Calculated properties

DFT-r2SCAN predicts that a (001) slab of BRbS₃ (P2₁/c, no. 14) (t_film = 5.6 Å) has an electron affinity of 2.46 eV. DFT-HSE06 gives an atomically thin sheet of SSb₂SeTe an electron affinity of 4.51 eV. r²SCAN+SOC gives a (001) slab of CaInNSr (Cmcm, no. 63) (t_film = 4.9 Å) (remark: doubtful) an electronic density of states near the Fermi level (within about 0.2 eV) of 0.389 states/eV per atom. DFT-PBEsol predicts that the neutral point defect Mg(Ag) (site 2 of 5) in Ag₁₂MgSn₃ (P4/mmm, no. 123) (32-atom simulation cell, with respect to the elemental phases) has a formation energy of -0.49 eV. DFT-HSE06 predicts that the point defect Pd(Au) in AuCu₂Zn (I4/mmm, no. 139) (1 in every 8 substituted) has an energy of substitution of -0.60 eV. OFR2 predicts that Br substituting for Te (next to 2 Hg and 2 Zn) in HgZn3Te4 (Pmm2) (1 in 16) (remark: doubtful: it includes the strain energy of another functional's geometry) has an energy of substitution of 0.17 eV. DFT-r2SCAN gives the (11-20) surface of Mg2NiSi (P63/mmc) (8.2 Å film) a mean nearest-neighbour (NN) spacing of 2.500 Å, a vertical distance between the film's topmost and bottommost nuclei of 6.697 Å and a shortest interatomic distance of 2.222 Å. DFT-r2SCAN predicts that a neutral Cu interstitial in RbCrSe2 (R3m) (28-atom cell) has a M_tot per cell of 22 μB and a maximum local spin moment of 3.328 μB. DFT-PBEsol predicts that TaW2Mo4 (I4mm) has an electronic density of states near the Fermi level (within about 0.4 eV) of 0.478 states/eV per atom. DFT-r2SCAN gives silver aluminum diselenide (P4₂/m, no. 84) a unit-cell edge length a of 6.265 Å and a unit-cell edge length c of 6.121 Å. OFR2 gives the point defect Co(Ru) in ruthenium oxide (P4₂/mnm, no. 136) (dopant: Co, 25%) an electronic density of states near the Fermi level (within about 0.4 eV) of 0.575 states/eV per atom. DFT-r2SCAN predicts that As₂GaIn₂Sb (Pm, no. 6) has a calculated highest occupied to lowest unoccupied eigenvalue gap of 0.025 eV.